DFT results

Task: estimate the r2SCAN meta-GGA result for monoclinic MgAg3ZnGa (P2_1/m).
Answer: bare Drude plasma energy 6.06 eV, minimum Drude plasma frequency over polarization directions 5.44 eV, lowest plasmon excitation energy 9.85 eV, plasmonic figure of merit −ε′/ε″ at 633 nm 1.5, solar absorptance αs (opaque) 19 % and daylight transmittance of a 10 nm film 23 %

Task: estimate the r2SCAN meta-GGA result for monoclinic La2RuAu (P2/m).
Answer: bare Drude plasma energy 4.17 eV, minimum Drude plasma frequency over polarization directions 3.53 eV, lowest plasmon excitation energy 11.14 eV, plasmonic figure of merit −ε′/ε″ at 633 nm 0.04, solar absorptance αs (opaque) 42 % and daylight transmittance of a 10 nm film 19 %